compound & space group & case & theory & remark & result \\
\hline
tetragonal Ru$_{2}$Al$_{3}$ & I4/mmm & Au impurity, Δμ$_{i}$ ≤ 0 and vacancy E$_{f}$ ≥ 0 as the only bounds on the rich limits, no limits from other compounds & PBEsol on r2SCAN geometries & the same calculation in r2SCAN missed its lab check; this route is in doubt & equilibrium activation energy of diffusion by Ru vacancies, from its most stable site (Ru-rich) 5.57 eV; equilibrium activation energy of diffusion by Al vacancies, from its most stable site (Ru-rich) 3.22 eV; equilibrium activation energy of diffusion by Ru vacancies, from its most stable site (Al-rich) 3.89 eV; equilibrium activation energy of diffusion by Al vacancies, from its most stable site (Al-rich) 7.13 eV \\
single W atom adsorbed on the Cu(100) surface at 1/4 ML C coverage & - & - & DFT (PBEsol) & not checked against measurements; a lower site may have been missed; the adatom is metastable, as it's lower once it enters or rearranges the surface; functionals disagree on its spin; the added element's arrangement is assumed & hopping diffusion barrier in the easiest direction 0.586 eV \\
gas-phase reaction of HfF4 with (CH3)2NNH2 to form Hf(CH3N(CH3)NH)F3 by proton transfer and HF elimination & - & - & collision-limit rate theory on ωB97M-V//ωB97X-D3(BJ) & this method missed its lab check on rates; no saddle was found, and the real rate may be far lower & log10 of an upper bound on the rate constant in cm³ molecule⁻¹ s⁻¹ (100 °C, high-pressure limit) -17.4; log10 of an upper bound on the rate constant in cm³ molecule⁻¹ s⁻¹ (200 °C, high-pressure limit) -15.9; log10 of an upper bound on the rate constant in cm³ molecule⁻¹ s⁻¹ (300 °C, high-pressure limit) -14.9; log10 of an upper bound on the rate constant in cm³ molecule⁻¹ s⁻¹ (400 °C, high-pressure limit) -14.2 \\
amorphous In-Zn mixed oxide with a molar In-to-Zn ratio of 1:1 & - & O atom (bonded to 3 In and 1 Zn; to 2 In and 1 Zn without the defect; 3.54 Å from the defect) at an O vacancy holding one H (charge -1; as H on metal; the missing O was bonded to 1 In and 3 Zn; nearest metals Zn at 2.2 Å, Zn at 2.2 Å, Zn at 2.2 Å, In at 2.3 Å and Zn at 2.7 Å) & HSE06 on r2SCAN geometries & such values missed their lab check; a learned potential made the glass; it may ionize in a larger cell; metals trap two of the electrons, and in HSE06 such forms are almost never as stable as charge +1 & quadrupole coupling C_Q of ¹⁷O 2.76 MHz \\
rhombohedral lanthanum aluminate & R-3c & Be$_\text{La}$, optimal growth conditions for doping, Be at -4.85 eV and La at -8.07 eV on a chemical-potential scale where the pure elements are 0 & r2SCAN with HSE06 band edges + a polaron self-interaction correction & not checked against measurements & formation energy with Fermi level at valence band top (charge 0) 3.97 eV \\
anatase TiO$_{2}$ (101) (bulk I41/amd, free-standing slab, 6 cation layers) & - & Ba-doped on Ti sites in a 2×1 cell, 1 Ba and 1 O vacancy per 39 Å² cell, bare, dopants in the outermost cation layer & r2SCAN+rVV10 & not checked against measurements; the k-mesh can miss a band edge & ionisation energy (face near the dopants) 5.17 eV; ionisation energy (far face) 7.67 eV; electron affinity (face near the dopants) 2.55 eV; electron affinity (far face) 5.06 eV; calculated band gap (counting any surface states) 2.62 eV \\
single Ir adatom on 1.5% biaxially tensile-strained Pt(111) & - & - & transition-state theory on PBEsol & not checked against measurements; functionals disagree on its spin & rate per path of hopping in the easiest direction (25 °C) 6900 s⁻¹; rate per path of hopping in the easiest direction (100 °C) 390000 s⁻¹; rate per path of hopping in the easiest direction (250 °C) 3.8e+07 s⁻¹; rate per path of hopping in the easiest direction (400 °C) 4.9e+08 s⁻¹ \\
hydrogenated silicon-rich silicon nitride (SRN, a-SiN:H, H atomic fraction 13%) represented by Si$_{52}$N$_{56}$H$_{16}$ & - & one Ar atom, at one cell's bottleneck, in a ring of 6 Si and 5 N atoms, centred 0.92 Å from the nearest atom of the undisturbed glass, closest contact Ar to N 2.52 Å & r2SCAN+rVV10 & not checked against measurements; the glass is a bond-switching model; bonds of the glass change & barrier to permeation (highest point of the easiest path through the glass, relative to the free gas) 5.78 eV; barrier to diffusion (highest point of the easiest path through the glass, relative to the lowest site) 5.65 eV; zero-point correction to the barrier to permeation 0.04 eV \\
AlN(0001) slab with three F adatoms per four first-layer Al atoms & - & C atom (bonded to 3 H and Ga) of intact adsorbed GaMe3, adsorbed at an areal density of 1.00/nm² & r2SCAN+rVV10 & the slab has an unscreened polarization field; at best metastable, as a reacted form is lower; a bond of the surface opens & bond length C-H 1.09 Å; bond length C-Ga 1.92 Å; height above the adsorbate-free surface's top heavy atom 2.7 Å \\
NH$_{2}$/NH-terminated β-Si$_{3}$N$_{4}$(0001) (6.0 NH$_{2}$ nm⁻², 6.0 NH nm⁻²) & - & band of the wag of NH2 bonded to Si (mixed with the Si-N stretch of NH2 bonded to Hf and Si; one mode per cell) at the reacting site after the step N-H* + N-Hf(NH2)3* → (N)2Hf(NH2)2* + NH3 (earlier: HfCl4 binds at N-H and loses Cl as HCl, then NH3 replaces the grafted group's Cl with NH2, releasing HCl (three times)), cell area 1.5 nm² & rev-vdW-DF2 & not checked against measurements; the product may have lower forms & infrared intensity (per cell, field normal to the surface) 6.9 km/mol \\
amorphous Ga2O3 & - & O atom (bonded to 3 Ga; 3.00 Å from the defect) at an O vacancy (charge 0; the missing O was bonded to 3 Ga; nearest metals Ga at 1.6 Å, Ga at 1.8 Å, Ga at 2.1 Å, Ga at 3.1 Å and Ga at 3.3 Å) & LAK on r2SCAN geometries & such values missed their lab check; a learned potential made the glass & quadrupole coupling C_Q of ¹⁷O 5.06 MHz \\
amorphous In-Ga-Zn oxide (In:Ga:Zn = 1:3:2) & - & O atom (bonded to 2 Ga and 1 Zn; 3.90 Å from the defect) at an O vacancy holding two H (charge 0; as two H on metals; the missing O was bonded to 2 Ga and 2 Zn; nearest metals Zn at 1.9 Å, Ga at 2.0 Å, Ga at 2.1 Å, Zn at 2.4 Å and Zn at 3.4 Å) & HSE06 on r2SCAN geometries & such values missed their lab check; a learned potential made the glass & quadrupole coupling C_Q of ¹⁷O 5.58 MHz \\
InGaZnO$_{4}$ quenched into the amorphous state at 270 K ps⁻¹ & - & O atom (of a hydroxyl; neighbours Zn at 2.09 Å (which has 4 O), In at 2.28 Å (6 O), In at 2.52 Å (6 O); H at 0.977 Å; 0.98 Å from the defect) at interstitial H (charge +1; as a hydroxyl; nearest metals Zn at 2.4 Å, Zn at 2.6 Å, In at 2.7 Å, Ga at 3.0 Å and In at 3.0 Å), smeared by 1 eV, energy axis anchored to the peak position measured for ZnO & LAK with a full core hole on r2SCAN geometries & not checked against measurements; a learned potential made the glass; includes a lasting rearrangement of the glass & peak cross-section of the O K-edge absorption (1st of 3 peaks) 1.04 Mb; peak cross-section of the O K-edge absorption (2nd of 3 peaks) 1.09 Mb; peak cross-section of the O K-edge absorption (3rd of 3 peaks) 0.41 Mb \\
hydroxylated monoclinic HfO2(001), with 7.6 bridging OH per nm² & - & C atom (bonded to 2 H, O and C) of intact adsorbed EtOH, coverage 0.95 per nm² & r2SCAN ΔSCF on r2SCAN+rVV10 geometries & not checked against measurements & core-level C 1s binding-energy shift (relative to C bonded to 2 H, O and C in gaseous EtOH) -0.22 eV; initial-state part of the C 1s shift (relative to C bonded to 2 H, O and C in gaseous EtOH) 1.04 eV; final-state (screening) part of the C 1s shift (relative to C bonded to 2 H, O and C in gaseous EtOH) -1.26 eV \\
aluminum arsenide & - & O$_\text{As}$-H$_\text{i}$ pair, charge +2, atom: As with 4 Al at 2.40 to 2.53 Å, 2.9 Å from the defect & PBEsol ΔSCF on r2SCAN geometries & such values missed their lab check; one k-point can split like atoms by about 0.3 eV & core-level As 3d binding-energy shift (relative to the perfect crystal) 0.80 eV \\
c-indium oxide & - & C$_\text{O}$-F$_\text{O}$ pair, charge -1, C1 symmetry, local vibrational mode: the 3rd highest of 3, in a phonon gap & r2SCAN meta-GGA & - & angle of the motion from a ⟨110⟩ direction (for the defect's F) 18 degrees \\
clean (10-10) surface of GaN & - & surface Ga atom (bonded to 3 N, and to S of the adsorbate; 0.1 Å below the adsorbate-free surface's top heavy atom) beside intact adsorbed EtSH, adsorbed at an areal density of 1.01/nm² & r2SCAN ΔSCF on r2SCAN+rVV10 geometries & its lab check passed, but had no case like this; at best metastable, as a reacted form is lower & core-level Ga 2p3/2 binding-energy shift (relative to the substrate's own line) 0.38 eV; initial-state part of the Ga 2p3/2 shift (relative to the substrate's own line) 0.37 eV; final-state (screening) part of the Ga 2p3/2 shift (relative to the substrate's own line) 0.01 eV \\
clean (110) surface of RuAl & - & Ru atom (bonded to 7 C, and to 2 Al and Ru of the surface) of intact adsorbed (2,4-dimethylpentadienyl)(ethylcyclopentadienyl)ruthenium, adsorbed at an areal density of 1.00/nm² & RPBE ΔSCF on r2SCAN+rVV10 geometries & its lab check passed, but had no case like this; partly dissociated, with a bond stretched by over 18%; its calibration, in a metal, may not carry over; less sure for a transition metal in a compound & core-level Ru 3d5/2 binding energy (from the Fermi level, calibrated to one measured line) 279.84 eV \\
a 6-atom Cu cluster on bare IrO2(110) & - & lowest form found, unreacted with the surface & r2SCAN+rVV10 & this method missed its lab check; may include a change of the surface itself; the thin slab distorts & binding energy per atom against isolated adatoms (positive if bound) 0.50 eV; energy to detach one atom as an isolated adatom 0.50 eV \\
SiHBr$_{3}$ adsorbed on Si-terminated ZrSi$_{2}$(021) (axes c < a < b) & - & - & optB88-vdW//rev-vdW-DF2 & the same calculation in rev-vdW-DF2 missed its lab check & adsorption energy (negative if bound) -0.59 eV; formation energy (against HBr(g), SiH4(g) and H2(g)) -2.95 eV \\
single Mn adatom on 3% biaxially tensile-strained Au(111) & - & - & r2SCAN+rVV10 & - & distance to the nearest Au atom (at the easiest hop's saddle) 2.51 Å; height above the clean surface's outermost atom (at the easiest hop's saddle) 1.73 Å; Bader charge (at the easiest hop's saddle) 0.88 e; magnitude of its Hirshfeld spin moment (at the easiest hop's saddle) 4.77 μB \\
N on O's site with added H near the interface of amorphous Al2O3 on amorphous InGaZnO4 & - & 2.7 Å into the amorphous Al2O3 from interface 1 & TASK & one site in one model; one charge is only metastable; the glass itself may hold the carrier; the passivant doesn't stay bonded at the defect; includes a wider rearrangement of the stack; an unsure charge correction; its depth differs with its charge; the same calculation in HSE06 missed its lab check & transition level above valence band of amorphous InGaZnO4 (+6/+5) 0.18 eV \\
amorphous Ga-Zn oxide (Ga:Zn = 1:5) & - & O atom (neighbours Ga at 1.81 Å (which has 4 O), Zn at 1.96 Å (4 O), Zn at 2.08 Å (5 O)), defect-free, quenched sample 6, rearranged to a lower form, 1 eV broadening, energy scale calibrated to ZnO's measured peak & r2SCAN with a full core hole & not checked against measurements; a learned potential made the glass & peak cross-section of the O K-edge absorption (1st of 2 peaks) 1.08 Mb; peak cross-section of the O K-edge absorption (2nd of 2 peaks) 0.48 Mb \\
amorphous mixed oxide of indium, gallium and zinc in the atomic proportions 1:3:6 & - & In atom (bonded to 5 O; 2.95 Å from the defect) at an O vacancy holding one H (charge -1; as H on metal; the missing O was bonded to 3 In and 1 Zn; nearest metals In at 2.1 Å, Zn at 2.3 Å, In at 2.4 Å, In at 2.4 Å and In at 3.1 Å) & LAK on r2SCAN geometries & such values missed their lab check, which had only other elements; a learned potential made the glass; it may ionize in a larger cell; metals trap two of the electrons, and in HSE06 such forms are almost never as stable as charge +1 & quadrupole coupling C_Q of ¹¹⁵In 153 MHz \\